Within r2SCAN meta-GGA, one impact of a neutral 25 eV Ar atom on Si(100)-(2×1), with one Br on each dimer atom (incident along the normal, on a line that passes 0.93 Å from Br 2.1 Å above the top and 0.70 Å from Si at the top, slab at 0 K) (remark: not checked against measurements; one trajectory, not a mean) is found to have an energy of the relaxed post-impact slab and all outgoing species at rest, relative to the initial slab plus the isolated projectile of 6.13 eV.